DFT (r2SCAN) gives monoclinic Ag₁₆Mg₈ScGa₇F₅₆ (C2/m) an atomic volume of 13 Å³ per atom.